Simulation summary

| Formula | System | Functional | Remark | Decadic logarithm of the uptake rate ratio r(Cu(111))/r(La<sub>2</sub>O<sub>3</sub>) at 150 °C | Decadic logarithm of the uptake rate ratio r(Cu(111))/r(La<sub>2</sub>O<sub>3</sub>) at 250 °C | Decadic logarithm of the uptake rate ratio r(Cu(111))/r(La<sub>2</sub>O<sub>3</sub>) at 350 °C |
|---|---|---|---|---|---|---|
| bare Cu(111) versus hydroxylated hexagonal La2O3(0001), with 10.0 OH per nm² | initial uptake of (cyclopentadienyl)tris(dimethylamido)hafnium with no inhibitor, precursor pressure of 10 Pa | transition-state theory on r2SCAN+rVV10 (no better than guessing on published processes) | this method missed its lab check on sticking probabilities; first steps on ideal surfaces, not a film's selectivity; the slab has a lower form; this approach missed its lab check on selectivity; uptake on Cu(111) may be too high | 0.0 | -0.1 | 0.0 |